{"compound": "CoGaSe3", "space_group": "Pnma", "method": "r2SCAN meta-GGA", "m*h,∥c [m_e]": 2.6, "b-axis hole effective mass [m_e]": 2.6, "hole effective mass along [100] [m_e]": 3.2}
{"compound": "CrSn3Se6", "space_group": "R3", "method": "r2SCAN+rVV10", "average partial charge on chromium by Bader partitioning [e]": 1.24, "average partial charge on tin by Bader partitioning [e]": 1.13, "average partial charge on selenium by Bader partitioning [e]": -0.77}
{"compound": "BaBr8Na2Pu", "space_group": "P2/m", "method": "r2SCAN+rVV10", "calculated energy band gap [eV]": 0.16}
{"compound": "SrAgZnSi2", "space_group": "I-4m2", "method": "r2SCAN meta-GGA", "main component Vzz of the EFG tensor at Sr [×10²¹ V/m²]": 1.84, "η of the EFG at Sr": 0.00, "magnitude of e²qQ/h at the Sr site [MHz]": 13.6, "Sr NQR frequency ν_NQR (highest line) [MHz]": 2.27, "main component Vzz of the EFG tensor at Ag [×10²¹ V/m²]": -4.55, "η of the EFG at Ag": 0.00}
{"compound": "NiRh4Y5", "space_group": "P4/mmm", "method": "r2SCAN meta-GGA", "minimum Y–Ni interatomic distance [Å]": 2.93, "minimum Y–Rh interatomic distance [Å]": 2.95}
{"compound": "antifluorite Li2Po", "method": "r2SCAN+rVV10", "convex hull distance ΔE_hull [meV atom⁻¹]": 0.0, "cohesive energy [eV/atom]": 2.88, "crystallographic density Dx [g/cm^3]": 4.98, "spin-orbit-corrected formation energy per atom [eV/atom]": -0.901}
{"compound": "AgAt4Ga", "space_group": "I-4", "method": "r2SCAN+rVV10", "At 6p orbital occupancy per atom": 5.2, "occupied At 6p band center relative to the valence band maximum [eV]": -1.81}
{"compound": "HfSe5", "space_group": "Cmcm", "method": "r2SCAN+rVV10", "Fermi-level density of states [per eV per atom]": 0.004}
{"compound": "IrN2SnSr5", "space_group": "P4/mmm", "method": "r2SCAN+rVV10", "calculated electronic band gap Eg with SOC included [eV]": 0.00}
{"compound": "CCa2Co2P2", "space_group": "C2/m", "method": "r2SCAN meta-GGA", "resistivity–mean free path product along the worst axis [×10⁻¹⁶ Ω m²]": 62.1}
{"compound": "BaPdH4", "space_group": "Cmcm", "method": "r2SCAN meta-GGA", "mean atomic volume [Å3/atom]": 12.3}
{"compound": "Fe6GeMn", "space_group": "P-6m2", "method": "r2SCAN meta-GGA", "wavelength of the reflectance dip [nm]": 690, "R_min at the reflectivity dip [%]": 55}
{"compound": "Tl3Mg2PaS6", "space_group": "C2/m", "method": "r2SCAN shifted to the HSE06 gap", "RI (long-wavelength limit)": 2.63, "electronic part of the relative permittivity (εel)": 6.93, "index of refraction n for 589 nm light": 2.85, "optical anisotropy Δn in the long-wavelength limit": 0.151, "birefringence Δn at 589 nm": 0.192, "energy at which direct absorption first reaches 1 per micrometre [eV]": 2.88}
{"compound": "CLa3S2", "space_group": "Fddd", "method": "r2SCAN meta-GGA", "La 5d orbital occupancy per atom": 1.9, "La 4f orbital occupancy per atom": 0.2, "mean energy of the filled lanthanum 4f states measured from the Fermi level [eV]": -2.39, "C 2p orbital occupancy per atom": 3.2, "mean energy of the filled carbon 2p states measured from the Fermi level [eV]": -1.46, "S 3p orbital occupancy per atom": 4.6}
{"compound": "CuNa3S8Ti3", "space_group": "R-3m", "method": "r2SCAN meta-GGA", "Fermi-level density of states [per eV per atom]": 0.39}
{"compound": "La2Pt3P", "space_group": "Fmmm", "method": "r2SCAN meta-GGA", "interband ε2 at 0.5 eV": 38, "interband ε2 at 0.75 eV": 49, "interband ε2 at 1 eV": 38, "interband ε2 at 1.25 eV": 34, "interband ε2 at 1.5 eV": 24, "interband ε2 at 2 eV": 18}